Formula; Symmetry; System; Functional; Remark; Result
amorphous phase of In-Ga-Zn-O with 1:2:1 cation stoichiometry; -; "O atom (bonded to 2 In and 1 Ga; 2.72 Å from the defect) at an O vacancy (charge +2; the missing O was bonded to 1 In and 2 Ga; nearest metals Ga at 2.1 Å, In at 2.4 Å, Ga at 2.5 Å, Ga at 3.2 Å and Ga at 3.4 Å)"; LAK on r²SCAN geometries; "such values missed their lab check; a learned potential made the glass"; quadrupole coupling C_Q of ¹⁷O 5.34 MHz
clean TiN(100); -; "reaction RuO4 → RuO3* + O* at a full inhibitor layer of acetylacetone (enol) (bound by Hacac → C5H7O2* + ½ H2; 3.4 per nm²), surface cell area 1.78 nm²"; optB88-vdW//r²SCAN+rVV10; not checked against measurements; reaction energy (from the separated reactants to the adsorbed products) -2.73 eV
amorphous SiO2 with 4.1 OH per nm²; -; "reaction [C4H10O3P]* + Mo(cht)(CO)3 → [C4H10O3P]Mo(cht)(CO)2* + CO (Mo(cht)(CO)3 = tricarbonyl(cycloheptatriene)molybdenum) at a full inhibitor layer of butylphosphonic acid (bound by BuPO3H2 + OH* → PC4H10O3* + H2O; 3.4 per nm²), 1.45 nm² cell, gas at 10 Pa"; transition-state theory on rev-vdW-DF2//r²SCAN+rVV10; "not checked against measurements; a spectator ligand has slipped on or left its metal; an unconfirmed saddle; one patch of a glass that a learned potential made; the slab has a lower form; with estimated vibrations"; "Arrhenius activation energy of the reaction from the adsorbed state (250 °C) 1.81 eV; log10 of the rate constant of the reaction from the adsorbed state in s⁻¹ (250 °C) -4.8; log10 of the reverse rate constant in s⁻¹ (250 °C) 8.8; log10 of the reaction probability per collision (250 °C) -18.7"
t-phase (P42/nmc) HfO₂ with Al and Ge dopants on 12.5% and 6.25% of the cation sites and compensating vacancies on 3.12% of the O sublattice; -; zero stress, one Hf₂₆Al₄Ge₂O₆₂ special quasirandom structure (SQS); HSE06 on r²SCAN+rVV10 geometries; "not checked against measurements; the tetragonal cell is distorted, and is tetragonal only on average"; calculated band gap (counting any defect levels) 5.74 eV
amorphous HfO₂ layer between Pt(111) electrodes; -; IF1; HSE06 hybrid DFT; "one small model of the interface; run without spin; this method failed its lab check on electron barriers"; hole barrier from the Fermi level to the oxide's VBM 2.33 eV
amorphous phase of In-Ga-Zn-O with 5:1:6 cation stoichiometry; -; "Zn atom (bonded to 4 O; 3.16 Å from the defect) at an O vacancy holding one H (charge -1; as H on metal; the missing O was bonded to 1 In, 1 Ga and 1 Zn; nearest metals Ga at 1.6 Å, In at 2.2 Å, Zn at 2.9 Å, In at 3.3 Å and In at 3.5 Å)"; HSE06 on r²SCAN geometries; "such values missed their lab check; a learned potential made the glass; it may ionize in a larger cell; metals trap two of the electrons, and in HSE06 such forms are almost never as stable as charge +1; the sign means little, as η is near 1"; quadrupole coupling C_Q of ⁶⁷Zn 11.0 MHz
amorphous phase of In-Ga-Zn-O with 1:4:1 cation stoichiometry; -; O atom (bonded to 1 In and 2 Ga at 1.86 to 2.11 Å) (the lower in coupling of 2 such), defect-free quenched configuration #1; r2SCAN meta-GGA; "such values missed their lab check; a learned potential made the glass"; "quadrupole coupling C_Q of ¹⁷O 3.84 MHz; field-gradient asymmetry η 0.11"
gas-phase reaction Al(nBu)Cl2 → AlCl2 + nBu; -; -; PBE0-D3(BJ); -; "Al-C distance to the leaving ligand in the reactant 1.939 Å; total Wiberg-Mayer bond order to the leaving ligand 0.81; relaxed force constant of the bond that breaks 238 N/m; Bader charge on the leaving ligand in the reactant -0.69 e; electronic dissociation energy to unrelaxed fragments 374 kJ/mol"
the reaction O2* → 2 O* on Ir(111) precovered with 9.7 O per nm²; -; 1.03 nm² cell; rev-vdW-DF2; "this method missed its lab check on clean surfaces' barriers; the barrier may be too high, as the path starts above the reactants' lowest state; the layer rearranges into a higher form than its reference, and a lower one may exist; the search may have missed a lower arrangement of the layer; any barrier to entering the layer is left out"; energy of the transition state relative to the gas-phase reactant -0.15 eV
first intermediate (INT1) of the In(OH)₂(H₂O)-NHIn(OH)₂(H₂O) + HF₂⁻ reaction in water (In–N bond cleavage, cluster model of InN); -; "3 further explicit waters, etchant at 1 mol/L, a path on which the metal first binds the new group; at this point: with the bond whole and a new group other than water on the metal"; B3LYP-D4/C-PCM; -; "In-N distance (bond to the leaving group) 2.224 Å; In-F distance (new bond) 2.115 Å; angle between the new bond and the bond to the leaving group 95 degrees"
reaction Rh(hfac)* + H* → Rh* + Hhfac* on Rh(111); -; Hhfac: hexafluoroacetylacetone (enol), hfac: hexafluoroacetylacetonate; RPBE//rev-vdW-DF2; "the saddle is only one stage's, and another may be higher; DFT didn't follow the whole path"; activation barrier from the separately adsorbed reactants 1.12 eV
surface decomposition of Ru(C₂H₅)* to Ru* + C₂H₅* over Ru(10-15); -; -; rev-vdW-DF2; -; "Ru-C distance in the transition state (breaking bond) 3.53 Å; magnitude of the transition state's imaginary frequency (rigid slab) 138 cm-1; net Bader charge on the adsorbate in the transition state -0.28 e; zero-point correction to the forward barrier 0.00 eV"
otherwise bare Si(001)-2×1; -; "band of the twist of SiH2 bonded to two Si (mixed with the motion of the slab's own bonds; one mode per cell) at the reacting site before the step SiH2* → Si* + H2(g) (bridging the two atoms of one dimer (Si and Si)), 2.4 nm² surface cell"; r²SCAN+rVV10; "not checked against measurements; this method's intensities are noisy on Si and Ge, and weak ones by twofold or more"; infrared intensity (per cell, field normal to the surface) 0.0 km/mol
an O vacancy near the interface of amorphous Al2O3 on ZnO(11-20); -; 3.8 Å into the ZnO from interface 1, total charge +1, reaction: H in the O vacancy → the vacancy + H on a nearby anion; HSE06 hybrid DFT; "one path at one site in one model; the products have a lower arrangement; not checked against measurements"; "reverse barrier 1.25 eV; reaction energy (final less initial state) 0.78 eV"
amorphous phase of In-Ga-Zn-O with 2:1:3 cation stoichiometry; -; "O atom (bonded to 2 In and 1 Ga; 2.61 Å from the defect) at interstitial H (charge -1; as H on metal; nearest metals Ga at 1.6 Å, Ga at 2.0 Å, Zn at 2.6 Å, Zn at 3.1 Å and In at 3.3 Å)"; r2SCAN meta-GGA; "not checked against measurements; a learned potential made the glass; usually not the lowest form at this charge; without the cell's charged background, about 0.2 eV higher per unit of positive charge; with the core hole its sign may differ"; "initial-state O 1s binding-energy shift (relative to its element's mean in the defect-free film) -0.44 eV; initial-state O 1s binding-energy shift (relative to the same atom without the defect) -0.15 eV"
Ni(acac) adsorbed on Al/Ni-terminated NiAl(110) precovered with 12.8 Al per nm²; -; 0.94 nm² cell, acac: acetylacetonate; optB88-vdW//rev-vdW-DF2; "the same calculation in rev-vdW-DF2 missed its lab check on clean surfaces; an adsorbed state may be short-lived"; formation energy (against Ni(s), CH4(g), H2O(g) and H2(g)) 2.69 eV
clean (-111)-oriented monoclinic ZrO₂ surface; -; "surface O atom (bonded to 3 Zr, and to Hf of the adsorbate; 0.5 Å below the adsorbate-free surface's top heavy atom; one of 2 alike) beside the adsorbed product of the step Hf(NMe2)4 → Hf(NMe2)3* + NMe2*, adsorbed at a surface density of 0.75 × 10¹⁴ per cm²"; HSE06 ΔSCF on r²SCAN+rVV10 geometries; "its lab check passed, but had no case like this; the product may have lower forms"; "core-level O 1s binding energy (from the vacuum level of the adsorbate-free surface, calibrated to one measured line) 535.18 eV; core-level O 1s binding-energy shift (relative to the substrate's own line) 0.00 eV"
Ge monolayer on Si(001)-(2×1), bare except at the reaction site; -; "reaction GeH2* → Ge* + H2(g) (elimination from an adsorbed fragment; the group's H leaves with one of its own H atoms) bridging neighbouring atoms of two dimers in one row (Ge and Ge), 2.36 nm² supercell"; transition-state theory on rev-vdW-DF2//r²SCAN+rVV10; "not checked against measurements; other bonds change too; the surface rearranged as it relaxed"; "log10 of the rate constant of crossing the barrier in s⁻¹ (400 °C) 6.2; log10 of the rate constant of crossing the barrier in s⁻¹ (600 °C) 7.9; log10 of the rate constant of crossing the barrier in s⁻¹ (800 °C) 9.0; log10 of the rate constant of crossing the barrier in s⁻¹ (1000 °C) 9.7"
monoclinic InGaZnO₄; P2/m, monoclinic; indium-site vacancy, Ga and Zn ordered in rows, charge 0, spin 1/2, on the In site with 6 O at a mean 2.19 Å, about C1 symmetry, nucleus: O with 1 O at 1.31 Å, 1 Zn at 2.22 Å and 1 In at 2.39 Å, 1.31 Å from the atom with the most spin; HSE06 hybrid DFT; "the state is in doubt; the sign means little, as η is near 1"; "quadrupole coupling eQVzz/h of ¹⁷O -14.1 MHz; field-gradient asymmetry η 0.91"
dissociation of ReO₂Cl₃ into ReOCl₃ and O in the gas phase; -; -; ωB97M-V//ωB97X-D3(BJ); not checked against measurements; bond dissociation energy at 0 K 4.20 eV
interstitial H in non-crystalline In-Zn oxide of metal ratio In:Zn = 1:3; -; 153-atom model no. 5; r2SCAN meta-GGA; "a learned potential made the glass; not checked against measurements"; "mean energy over all O sites, relative to the most stable form found (charge +1) 0.92 eV; standard deviation of the energy over all O sites (charge +1) 0.32 eV"
zinc blende AlN with compensating vacancies on 2.08% of the cation sites and compensating vacancies on 2.08% of the N sites; -; stress-free, Al47N47 cell; DFT (PBEsol); not checked against measurements; energy relative to the wurtzite phase 58.6 meV per formula unit
gaseous Me2CO⁺; -; doublet, cation of: acetone; ωB97X-D3(BJ); -; "shortest C-H bond length 1.087 Å; longest C-H bond length 1.095 Å; C-C bond length 1.517 Å; C-O bond length 1.204 Å"
the reaction Nb(CH3O)* → Nb* + CH3O* on Si-terminated NbSi2(10-12); -; -; r²SCAN+rVV10//rev-vdW-DF2; "the same calculation in rev-vdW-DF2 missed its lab check; the surface itself rearranges; a much lower path may exist; an earlier saddle may be higher"; activation barrier from the adsorbed reactant 1.11 eV
gas-phase reaction AsH2(OSiMe3) → AsH + SiMe3(OH); -; -; transition-state theory on CCSD(T)//PBE0-D3(BJ); "not checked against measurements; the products need a change of spin"; "log10 of the high-pressure rate constant in s⁻¹ (200 °C) -10.6; log10 of the high-pressure rate constant in s⁻¹ (300 °C) -6.4; log10 of the high-pressure rate constant in s⁻¹ (400 °C) -3.4"
amorphous In-Ga-Zn oxide (In:Ga:Zn = 1:1:2); -; Ga atom (bonded to 4 O at 1.83 to 1.97 Å), defect-free, quenched sample 5; HSE06 on r²SCAN geometries; "such values missed their lab check; a learned potential made the glass"; quadrupole coupling C_Q of ⁷¹Ga 15.7 MHz
reaction HCl + Ta(O)(OH)₂(NHTa(O)(OH)₂) → Ta(O)(OH)₂(NH₂) + Ta(O)Cl(OH)₂ in aqueous solution; -; 1 molar in pure water, molecules treated as undissociated, explicit solvent omitted; ωB97M-V/C-PCM//B3LYP-D4; checked against only a few measurements; Gibbs energy of reaction at 25 °C -45.1 kJ/mol
orthorhombic antipolar ZrO₂ (space group No. 61, Pbca) containing yttrium on 6.25% and tantalum on 6.25% of its cation sites; -; lattice-matched to the polar phase's (001) plane under 0% biaxial strain, own minimum-energy orientation, cation disorder from a single Zr₂₈Y₂Ta₂O₆₄ SQS; r²SCAN+rVV10; -; "effective coordination number of Y 6.9; mean bond length of Y 2.265 Å; effective coordination number of Zr 6.8; mean bond length of Zr 2.149 Å; effective coordination number of Ta 6.8; mean bond length of Ta 2.053 Å"
1,3-dimethylimidazol-2-ylidene adsorbed on bare Mo(110); -; intact molecule, surface coverage 0.89 nm^-2; r²SCAN+rVV10; -; "shortest bond from adsorbate C to surface Mo 2.12 Å; shortest bond from adsorbate N to surface Mo 2.11 Å; largest change in C-C bond length on adsorption 0.101 Å; largest change in C-N bond length on adsorption 0.099 Å"
transition state in the aqueous oxidation of the Ge-H bond of Ge(GeH3)3-H (a cluster model of germanium) by peracetic acid; -; "3 further explicit waters, etchant at 1 mol/L, one-step oxidation; at this point: Ge-O forms, H-O forms, Ge-H breaks and O-O breaks"; ωB97M-V/SMD//B3LYP-D4; probably too high, as this functional overestimates saddles with a long O-O bond; "Ge-H Wiberg bond order (bond to the leaving group) 0.69; intrinsic atomic orbital charge on the central Ge 0.06 e; intrinsic atomic orbital charge on the leaving H 0.02 e; Ge-O Wiberg bond order (forming bond) 0.10"
*CoHCl + *H → *CoCl + *H₂ on Co(0001); -; -; harmonic transition-state theory on RPBE//rev-vdW-DF2; only an estimate, as no saddle converged; "log10 of the forward rate constant in s⁻¹ (200 °C, per site at unit coverages) 7.2; log10 of the forward rate constant in s⁻¹ (300 °C, per site at unit coverages) 8.5; log10 of the forward rate constant in s⁻¹ (400 °C, per site at unit coverages) 9.4; log10 of the backward rate constant in s⁻¹ (300 °C, per site at unit coverages) 11.4"
Ru(0001) surface covered by disordered RuO₂ with 3.8 OH/nm² (Ru native-oxide model); -; "reaction O-H* + HfCl4 → O-HfCl3* + HCl at a full inhibitor layer of acetic acid (bound by AcOH + OH* → C2H3O2* + H2O; 3.8 per nm²), less one molecule per cell,, surface cell area 1.57 nm²"; r²SCAN+rVV10; "not checked against measurements; one patch of a glass that a learned potential made; other bonds change too; the reference layer relaxed to a lower form"; reaction energy (from the separated reactants to the separated products) -1.20 eV